Simulation summary

We ran DD-r2SCAN on the (C_O + Zn_In) complex in bixbyite In2O3 (in its lowest form at each charge) (remark: not checked against measurements) and found that its trace of the relaxation volume tensor for q = +3, E_F at the VBM is 11.4 Å3, its relaxation volume of the defect with charge +3, electron chemical potential at the CBM is 28.5 Å3, its minimum dE_f/dε over defect orientations for biaxial tensile strain in the (001) plane, q = +3, E_F at the VBM is -187 meV/%, its (dE_f/dε_∥)_max over orientations, (001) biaxial strain, tension positive, q = +3, E_F = E_VBM is -29 meV/%, its strain derivative of the defect formation energy for uniaxial stress along [110] (tensile strain positive), charge state +3, E_F at the VBM, minimum over defect orientations is -87 meV/% and its maximum strain derivative of the defect formation energy over orientations, uniaxial tension along [110], charge state +3, Fermi level at the VBM is 8 meV/%.

When a surface O atom (bonded to 2 Hf, and to Ga of the adsorbate; 0.3 Å below the adsorbate-free surface's top heavy atom) beside intact adsorbed GaMe3 on clean monoclinic HfO2(001) surface (coverage 0.95 per nm²) is calculated with r2SCAN+rVV10 (remark: the surface is metastable, as it has a lower form), the minimum O–Hf bond length is 2.00 Å, the largest bonded O–Hf distance is 2.36 Å and the distance from surface O to the bonded Ga atom of the adsorbate is 1.96 Å.

When cyclo[CH2CH2CH2CH2CH2]* → cyclo[CH2CH2CH2CH2CH]* + H* over Si-terminated HfSi(210) in the b < c < a axis setting is calculated with rev-vdW-DF2 (remark: not checked against measurements), the reaction energy with each species adsorbed separately is 0.49 eV.

We ran HSE06 + one-dimensional multiphonon theory on the point defect Bi_Hf in hafnon (HfO4Si) (net spin 1 μB at charge 0 and 0 μB at charge -1) (remark: other routes probably dominate; such values missed their lab check badly, and real capture can be far faster) and found that its hole-capture cross section of the -1 charge state at 300 K, direct multiphonon process is 6.4e-21 cm², its hole-capture cross section of the -1 charge state at 150 K, direct multiphonon process is 6.4e-21 cm², its hole-capture cross section of the -1 charge state at 450 K, direct multiphonon process is 1.1e-20 cm², its hole capture coefficient C_p at 300 K by direct multiphonon capture, initial charge state -1 is 3.9e-14 cm³/s and its E_a of the hole-capture cross-section σ_p(T) around 300 K (initial charge state q = -1) is 0.02 eV.

When the gas-phase ion-pair formation e⁻ + SiCl3(iPr-amd) → SiCl2(iPr-amd)⁺ + Cl⁻ + e⁻ (iPr-amd: N,N'-diisopropylacetamidinato) is calculated with PBE0-D3(BJ)//ωB97X-D3(BJ) (remark: not checked against measurements), the 0 K thermochemical threshold energy is 5.52 eV.

When a C atom (bonded to 3 H and Si; one of 3 alike) of intact adsorbed SiMe3Cl on bare GaN(10-10) (coverage 1.01 per nm²) is calculated with r2SCAN+rVV10 (remark: at best metastable, as a reacted form is lower), the bond distance R(C–H) is 1.09 Å, the bond distance R(C–Si) is 1.85 Å and the vertical distance above the highest heavy atom of the adsorbate-free surface is 3.2 Å.

When gaseous SiEt(NMe2)3 (name: tris(dimethylamino)(ethyl)silane) is calculated with binary-encounter-Bethe (BEB) theory on G0W0 levels//ωB97X-D3(BJ) (remark: this method missed its lab check), the peak electron-impact total ionization cross section (TICS) is 35.8 Å².

When an interstitial O2 molecule in a-GaZnO with Ga:Zn = 1:1 (at a site beside a void where it rests at charge 0 as a triplet O2 molecule, with O bonded to Zn at 2.33 Å, and O bonded to no metal) is calculated with HSE06 (remark: a learned potential made the glass; not checked against measurements, and a related check on crystals missed; one site in one model; includes a lasting rearrangement of the glass), the (0/2-) CTL below the CBM is 1.11 eV and the (1-/2-) CTL below the CBM is 0.82 eV.

We ran ωB97X-D3(BJ) on the pre-reaction adduct of Zr(N(CH3)2)4 and CH3OH on the gas-phase protolysis path yielding Zr(N(CH3)2)3(CH3O) + HN(CH3)2 (singlet) and found that its distance between the Zr and N atoms whose bond is broken in the reaction is 2.08 Å, its Zr–N Mayer BO (bond cleaved in the reaction) is 0.83, its distance between the H and O atoms whose bond is broken in the reaction is 0.97 Å, its H–O Mayer BO (bond cleaved in the reaction) is 0.93, its Zr–O distance (bond formed in the reaction) is 2.46 Å and its Zr-O MBO (bond formed on reaction) is 0.27.

We ran ωB97X-D3(BJ) on the gas-phase protolysis SiF4 + CH3CH2OH → SiF3OCH2CH3 + HF and found that its ΔS‡(298 K, 1 bar) relative to separated reactants on the singlet surface is -159.1 J/(mol K) and its ZPE correction to the singlet barrier height measured from the isolated reactants is -3.1 kJ/mol.

We ran r2SCAN+rVV10 on a parallel bilayer of MoSi2N4 sliding from AbBcBbA BcCaCcB to AbBcBbA CaAbAaC stacking (at +2% biaxial strain, sites lettered from the bottom, anions in capitals) (remark: not checked against measurements) and found that its line energy of a shear domain wall in the Frenkel-Kontorova model is 1.704 eV/nm, its line energy of a tensile domain wall in the Frenkel-Kontorova model is 2.785 eV/nm and its FK-model width of a tensile domain boundary is 10.90 nm.

We ran ωB97M-V//r2SCAN+rVV10 on the etch step (*N)2TiF2 + HF(g) + H2O(g) → (*N)TiF3 + *NH + H2O(g) (HF breaking the Ti-N back bond, with H2O as the proton's relay; once the site has reacted with 1 HF; Ti in place of the reacting Si atom; the site also has a dative bond to *NH2) on (0001) surface of β-Si3N4 with 6.0 NH2 nm⁻² and 6.0 NH nm⁻² (1.50 nm² cell) (remark: not checked against measurements) and found that its reaction energy from the separated reactants to the separated products is -0.85 eV and its reaction energy from the separated reactants to the adsorbed products, before desorption is -1.35 eV.